crystal & system & functional & remark & isotropic ²⁷Al hyperfine coupling a [MHz] & axial ²⁷Al hyperfine coupling b (A∥ = a + 2b) [MHz] \\
\hline
alpha-aluminium oxide & gallium–vacancy defect pair (Ga_Al–Va_Al), charge -2, spin 1/2, about C1 symmetry, nucleus: Al with 6 O at 1.90 to 1.94 Å, part of the defect, 3.79 Å from the atom with the most spin & HSE06 hybrid DFT & the isotropic part lacks core polarization & -0.31 & 0.34 \\
aluminium nitride & vanadium dopant on an aluminum site, charge +1, spin 1/2, about Cs symmetry, nucleus: Al with 4 N at 1.87 to 1.92 Å, 3.14 Å from the atom with the most spin, mean of 2 alike & HSE06 hybrid DFT & sensitive to the k-mesh; the isotropic part lacks core polarization & 10.9 & 1.16 \\